isolated Mo adatom on Ta(110) with 25% Pt in the top layer
functional: r2SCAN+rVV10
remark: the added element's arrangement is assumed
distance to the nearest Ta atom (at the easiest hop's saddle): 2.40 Å
height above the clean surface's outermost atom (at the easiest hop's saddle): 1.86 Å
Bader charge (at the easiest hop's saddle): -0.29 e
magnitude of its Hirshfeld spin moment (at the easiest hop's saddle): 1.34 μB